DFT results

Crystal, Space group, Method, Result, experiment
V₃(PO₄)₂, "P2₁/c, no. 14", r²SCAN, crystallographic density Dx 3.81 g cm⁻³; formation energy with respect to competing phases 78 meV per atom; E_coh 5.75 eV per atom, -
WCrSn, "P4/nmm, no. 129", r²SCAN, crystallographic density Dx 10.52 g cm⁻³; formation energy with respect to competing phases 262 meV per atom; E_coh 4.64 eV per atom; DOS at the Fermi level 0.35 per eV per atom, -
NaZr₂N₃, "P6₃/mmc, no. 194", r²SCAN, crystallographic density Dx 5.27 g cm⁻³; formation energy with respect to competing phases 9 meV per atom; E_coh 6.06 eV per atom, -
Hf15Pb6C10, P-3m1, r²SCAN, crystallographic density Dx 12.88 g cm⁻³; formation energy with respect to competing phases 27 meV per atom; E_coh 6.90 eV per atom, -
CaSO3, P-3, r²SCAN, crystallographic density Dx 2.92 g cm⁻³; formation energy with respect to competing phases 51 meV per atom; E_coh 5.06 eV per atom, -
Li2MgGeSe4, I-42m, r2SCAN+rVV10, crystallographic density Dx 3.74 g cm⁻³; formation energy with respect to competing phases 9 meV per atom; E_coh 3.52 eV per atom, "Li2MgGeSe4 (orthorhombic): density 3.686 g/cm³ (single crystal, 153 K, calculated from X-ray cell)"
MnPd14PtS16, C2, r²SCAN, crystallographic density Dx 6.68 g cm⁻³; E_coh 4.04 eV per atom; DOS at the Fermi level 0.08 per eV per atom, -
NaMnSi₂O₆, "C2/c, no. 15", r²SCAN, crystallographic density Dx 3.60 g cm⁻³; formation energy with respect to competing phases -14 meV per atom; E_coh 5.74 eV per atom, density 3.61 g/cm³ (namansilite (pyroxene))